First-principles data

hybrid DFT (HSE06) run on ordered In0.2Al0.8As0.2Sb0.8 [R3m, no. 160] finished: mean atomic volume = 29.1 Å3/atom
DD-r2SCANH run on Mg2In2O5 [R3m], +1.5% uniaxial strain along [0001] finished: theoretical direct band gap = 4.360 eV
MACE-MPA-0 (machine-learned potential) run on ordered K0.5Rb0.5AlO2 [I-4, no. 82] finished: polycrystalline shear wave velocity = 3.116 km/s, Debye temperature from elastic wave velocities = 414.8 K
TM run on SnPbCl4 [P-1, no. 2] (remark: doubtful: it includes the strain energy of another functional's geometry) finished: formation energy = -1.18 eV atom⁻¹
DFT (r2SCAN) run on CsScW2O8 [P-3m1, no. 164] (remark: without LO-TO splitting) finished: highest optical phonon frequency at Γ = 1017 cm^-1
MACE-MPA-0 (machine-learned potential) run on BeCdO2 [I-42d, no. 122] finished: mean atomic volume = 10.8 Å3/atom
hybrid DFT (HSE06) run on In2Ga3AlP6 [P-4m2, no. 115] finished: m_e* = 0.37 m0
LAK run on CaRu2SiGe [I4mm], on the lattice of CaCo2SiGe finished: D(E) averaged from about 0.2 eV below to about 0.2 eV above E_F = 0.621 states/eV per atom
DFT-PBEsol run on BeCa3O4 [I-42m, no. 121] finished: theoretical direct band gap = 3.792 eV
HSE06+D3(BJ) run on GeSiC2 [P-6m2], at 4.5 GPa finished: theoretical electronic band gap = 1.90 eV
hybrid DFT (HSE06) run on AuPdSn [Imm2, no. 44] (remark: doubtful: it relaxed to a cell whose proportions differ from the given one's by over 8%) finished: formation energy = -0.30 eV atom⁻¹
WC run on Tl2CuAgS2 [P-4m2, no. 115] (remark: doubtful: it includes the strain energy of another functional's geometry) finished: formation energy referenced to the P4/nmm phases of TlCuS and TlAgS = 42.43 meV atom⁻¹
hybrid DFT (HSE06) run on SrIr2Si2 [I4/mmm] finished: bulk modulus B = 123 GPa
r2SCAN+SOC run on ordered La3Tl2Al0.5Ga0.5 [C2/m, no. 12] finished: D(E) averaged from about 0.4 eV below to about 0.4 eV above E_F = 0.717 states/eV per atom
WC run on bcc V finished: D(E) averaged from about 0.4 eV below to about 0.4 eV above E_F = 1.677 states/eV per atom
DFT-PBEsol run on Pb2HgS3 [Cmcm, no. 63] finished: theoretical electronic band gap = 0.00 eV
DFT (r2SCAN) run on ordered ZrTa0.5Nb2.5S6 [P1, no. 1] finished: mean atomic volume = 21.5 Å3/atom
HSE06+D3(BJ) run on MnV2S6 [C2/m] (remark: doubtful) finished: largest single-site spin moment (m_max) = 3.109 μB
DFT (r2SCAN) run on Cu3Sn [Pm-3m, no. 221] finished: crystallographic density D_x = 9.162 g/cc, mean nearest-neighbour distance = 2.706 Å, lattice parameter along the a axis = 3.827 Å, average distance from the Cu site to its 12 nearest neighbors = 2.706 Å [experiment: Cu3Sn (phase not stated): density 8.9 g/cm³ (298 K)]
DFT (r2SCAN) run on ordered Mg0.2Cd0.8Te [Imm2, no. 44] finished: average high-frequency dielectric constant = 6.861, mean long-wavelength refractive index = 2.619
DFT (r2SCAN) run on GaB2NSb2 [P3m1, no. 156] finished: D(E) averaged from about 0.2 eV below to about 0.2 eV above E_F = 0.079 states/eV per atom
PET-OMat-S+D3(BJ) (machine-learned potential) run on HfGe2Si3N8 [R-3m, no. 166] finished: formation energy = -0.81 eV atom⁻¹
DFT-PBEsol run on Hg2Al3GaSe4 [Cm] finished: mean atomic volume = 26.7 Å3/atom
DFT (r2SCAN) run on Mg6Cu2AuBi3 [Immm] (remark: doubtful) finished: D(E) averaged from about 0.4 eV below to about 0.4 eV above E_F = 0.341 states/eV per atom